DFT results

Task: estimate the r²SCAN result for a (211) slab of Zn11Sr (space group I4_1/amd).
Answer: surface energy per unit area 1.12 J m-2

Q: What does RPBE give for a (111) slab of Os2ThB2 (space group Fddd) (remark: on (111), nearest to B and Os)?
A: The final-state energy E_FS for N2 dissociation (adjacent fragments, RPBE) is -0.99 eV.

Q: What does G0W0 from r²SCAN give for normal spinel Al2MgO4?
A: The calculated direct bandgap E_g,dir (G0W0 with SOC) is 8.74 eV and the calculated direct QP gap minus fundamental QP gap (G_0W_0, SOC included) is 0.00 eV.

Q: What does HSE06 give for AlLa2BaO4N (space group I4/mcm)?
A: The calculated bandgap is 2.59 eV.

Task: estimate the HSE06 result for BeCN2 (space group I-4m2).
Answer: net magnetic moment μ 0.00 μB/atom

Q: What does r²SCAN give for Co5Nb (space group P4/mmm)?
A: The rigidity modulus is 107 GPa and the tensile modulus is 276 GPa.

Task: estimate the r²SCAN+rVV10 result for Hf19C16As4 (space group P-3m1).
Answer: net magnetic moment μ 0.00 μB/atom

Q: What does r²SCAN give for AlZnNi2 (space group Fm-3m)?
A: The average volume per atom is 11.7 Å³/atom.

Task: estimate the r²SCAN result for a (110) slab of WNb38O40 (space group P4).
Answer: surface energy per unit area 1.68 J m-2

Task: estimate the PBEsol result for a (102) slab of AlZnTi2 (space group P4/mmm).
Answer: WF 4.39 eV

Task: estimate the r²SCAN+U result for CrGa3O6 (space group P2_1/m) (remark: the magnetic order is undecided).
Answer: net magnetic moment μ 0.30 μB/atom

Task: estimate the r²SCAN+rVV10 result for a (001) slab of Ir4Ba3Ge16 (space group I4/mmm).
Answer: WF 2.33 eV